AlGa3SbAs3 (P3m1) was studied in optB88-vdW, where its calculated band gap equals 0.0 eV.
Li3H3I2ClBr3 (Cm) ((001)-plane biaxial strain: +1%, cell clamped out of plane) was studied in AM05, where its calculated band gap equals 4.0 eV.